Calculated properties

When cyclo[C(CCH2)CCHCHCH]* on Ni/Si-terminated NiSi(111) is calculated with RPBE//rev-vdW-DF2 (remark: the same calculation in rev-vdW-DF2 missed its lab check), the formation energy relative to CH4(g) and H2(g) is 9.64 eV.
We ran r2SCAN+rVV10 with PBEsol's Born charges and ε∞ on a (110) superlattice of perovskite SrTiO3 and CaHfO3 (1 and 1 cation planes in turn, stress-free, space group Ccc2, pseudocubic axes a ≤ b, single domain at 0 K and fixed strain) (remark: this method missed its lab check; the cell is polar, so this may be a frozen ferroelectric's response; omits the quantum motion that keeps real SrTiO3 non-polar) and found that its out-of-plane εr between E = ±1 MV/cm is 41.7, its dielectric polarisation induced along the layer normal by a 1 MV cm⁻¹ field is 3.60 μC cm⁻² and its out-of-plane ESD at 1 MV/cm is 1.80 J/cm³.
When an isolated pair of neutral Si and Os atoms (lowest electronic state found, relative to the separate atoms) is calculated with scalar-relativistic CCSD(T) (remark: not checked against measurements), the interaction energy ΔE_int at 0.25 Å is 9921.8 eV, the interaction energy ΔE_int at 0.3 Å is 6331.8 eV, the interaction energy ΔE_int at 0.6 Å is 832.3 eV, the interaction energy ΔE_int at 0.7 Å is 491.8 eV and the interaction energy ΔE_int at 0.8 Å is 302.7 eV.
We ran GGA-PBEsol on migration of the Hf_Ga–V_Ga pair in wurtzite GaN (path: the lowest for long-range travel within one plane, charge -2) (remark: a rival form or path lies close; not checked against measurements) and found that its migration volume (positive if pressure raises the barrier) is 0.6 Å³, its dE_m/dε for in-plane biaxial strain, (001) plane (ε > 0 in tension) is 92 meV/%, its lower limit over orientations of the slope of hopping barrier versus tensile strain, uniaxial loading along [100] is -25 meV/% and its maximum strain derivative of the migration barrier over orientations, uniaxial stress along [100] (tensile strain positive) is 143 meV/%.
When a C atom (in C2H6N; bonded to 3 H and N; one of 2 alike) of the adsorbed product of the step SiMe3(NMe2) → SiMe3* + NMe2* on bare anatase TiO2(101) (coverage 0.86 per nm²) is calculated with r2SCAN ΔSCF on r2SCAN+rVV10 geometries (remark: not checked against measurements; the product may have lower forms), the binding-energy offset of the C 1s XPS peak from that of C bonded to 3 H and one N in gas-phase N-(trimethylsilyl)dimethylamine is -0.63 eV, the C 1s core-level shift in the initial-state approximation, referenced to C bonded to 3 H and N in gaseous Me3SiNMe2 is 0.82 eV and the final-state contribution to the C 1s core-level shift relative to C bonded to 3 H and N in gas-phase SiMe3(NMe2) is -1.45 eV.
We ran scalar-relativistic ωB97M-V on the S–Os pair (neutral atoms, isolated) (lowest potential curve found, separated-atom asymptote set to zero) (remark: not checked against measurements; lacks spin-orbit coupling, which matters here) and found that its interaction energy ΔE_int at 1.6 Å is 2.065 eV, its interaction energy ΔE_int at 1.8 Å is -2.518 eV and its interaction energy ΔE_int at 2 Å is -3.655 eV.
When an atomic carbon adsorbate layer on the Sc/Si-terminated ScSi(010) slab (bulk cell with c < a < b) (supercell area of 1.16 nm²) is calculated with optB88-vdW//rev-vdW-DF2 (remark: not checked against measurements; the surface itself rearranges; lies above a mixture of thinner and denser layers in rev-vdW-DF2), the adlayer formation energy per adsorbate at 6.9/nm², with gaseous CH4 and H2 as reference states is 2.09 eV and the adlayer formation energy per adsorbate at 8.6/nm², with gaseous CH4 and H2 as reference states is 2.00 eV.
When tetrakis(dimethylamido)molybdenum adsorbed on bare W(110) surface (at a gas pressure of 10 Pa, in a 1.13 nm² simulation cell) is calculated with transition-state theory on r2SCAN+rVV10 (remark: a lower, reacted state exists; the adsorbed molecule has a nearly broken bond), the log10 of the equilibrium fractional coverage by the intact molecule at 250 °C, ignoring reactions is 0.0.
We ran transition-state theory on optB88-vdW//r2SCAN+rVV10 (no better than guessing on published processes) on the initial uptake of MoO2Cl2 after the inhibitor (dimethylamino)trimethylsilane (100 Pa; a full layer wherever it stays) on bare Mo(110) versus dried amorphous SiO2, with strained, exposed Si and 1.4 free OH per nm² (at 10 Pa precursor) (remark: r2SCAN+rVV10 missed its lab check on sticking probabilities; first steps on ideal surfaces, not a film's selectivity; one patch of a glass that a learned potential made; the limits are for a further step that takes 1 s or no time; the slab has a lower form; this approach missed its lab check on selectivity; uptake on Mo(110) may be too high) and found that its lower limit of log10 of the uptake rate on Mo(110) over that on dried SiO2 (400 °C) is 4.7, its lower limit of log10 of the uptake rate on Mo(110) over that on dried SiO2 (550 °C) is 4.6, its upper limit of log10 of the uptake rate on Mo(110) over that on dried SiO2 (400 °C) is 6.6 and its upper limit of log10 of the uptake rate on Mo(110) over that on dried SiO2 (550 °C) is 8.5.
We ran r2SCAN on r2SCAN+rVV10 geometries on one Ne atom in a-SiOCN (11 at.% H, Si40O40N18C10H14 supercell) (site of lowest insertion energy in one supercell, nearest atom of the unperturbed glass 2.65 Å from its center, tightest contact Ne–H 2.65 Å) (remark: not checked against measurements; the glass is a bond-switching model) and found that its gas insertion energy E_ins (w.r.t. the free gas, negative for binding) is -0.06 eV.
We ran r2SCAN+rVV10//rev-vdW-DF2 on CH3CH2CH2C* ⟶ CH3CH2CHC* + H* at the Al-terminated (110) facet of γ-phase TiAl (remark: not checked against measurements; the slab's lower magnetic state isn't used) and found that its ΔEr (each adsorbed species calculated separately) is -0.02 eV.
When the etch reaction ZnO(s) + 2 HCl(g) + pyridine(g) → ZnCl2(py)(g) + H2O(g) (py = pyridine) of ZnO (bulk) (P63mc) is calculated with HSE06-D3(BJ)//r2SCAN+rVV10 (remark: only r2SCAN+rVV10 has a lab check's verdict), the net reaction energy per atom removed is -1.16 eV.
We ran r2SCAN on PBEsol geometries on chlorine atoms randomly occupying copper lattice sites in cubic Cu (Fm-3m, no. 225) (2.9 defects per 100 lattice sites) and found that its N(EF) is 0.28 states/(eV atom).
When ruthenium-on-aluminum-site plus aluminum monovacancy pair in tetragonal intermetallic Ru2Al3 (I4/mmm, no. 139) is calculated with GGA-PBEsol (remark: the same calculation in r2SCAN missed its lab check on diffusion in compounds; its lowest form is Ru vacancy plus 2 × Ru on Al's site; a lower path may exist; uses lower magnetic states in which it wasn't relaxed), the c-axis migration barrier is 2.76 eV, the Ea of diffusion along [001], formation energy included, stoichiometric material at 300 °C is 6.08 eV and the transition-state energy for migration along the c axis, referenced to the unreconstructed defect is 2.36 eV.
When a Ga atom (bonded to 4 O; to 5 O without the defect; 2.45 Å from the defect) at an O vacancy holding one H (charge +1; as H on metal; the missing O was bonded to 2 Ga and 2 Zn; nearest metals Zn at 1.8 Å, Zn at 2.0 Å, Ga at 2.5 Å, Zn at 3.0 Å and Ga at 3.0 Å) in amorphous Ga-Zn-O with Ga:Zn = 1:1 is calculated with HSE06 on r2SCAN geometries (remark: such values missed their lab check; a learned potential made the glass), the ⁷¹Ga NMR quadrupolar coupling parameter C_Q is -17.6 MHz.
We ran rev-vdW-DF2 on H atom transfer from adsorbed CH3CH to the Si-terminated Mo3Si(110) surface, leaving CH3C* (remark: not checked against measurements) and found that its ΔEr (each adsorbed species calculated separately) is 0.23 eV.